r2SCAN gives Fe at the Zr position in monoclinic ZrO₂ (net spin 6 μB at charge +2 and 5 μB at charge +1) (remark: the spin is unsure; one charge would lose its carrier to a band; such values missed their lab check) an effective phonon energy at charge +2, +2/+1 configuration coordinate of 30 meV, an E(q = +1, Req of q = +2) − E(q = +1, Req of q = +1) of 0.78 eV, a S (q = +1, from the q = +2 geometry) of 17, an effective phonon energy at charge +1, +2/+1 configuration coordinate of 37 meV and an emission FWHM at 0 K for electron capture in charge state +2 of 0.43 eV.
DD-r²SCAN predicts that C at the O position in MgO (net spin 2 μB at charge 0 and 1 μB at charge -1) (remark: such values missed their lab check) has an effective phonon energy at charge 0, 0/-1 configuration coordinate of 59 meV, an E(q = -1, Req of q = 0) − E(q = -1, Req of q = -1) of 1.28 eV, a S (q = -1, from the q = 0 geometry) of 19, an effective phonon energy at charge -1, 0/-1 configuration coordinate of 61 meV and an emission FWHM at 0 K for electron capture in charge state 0 of 0.70 eV.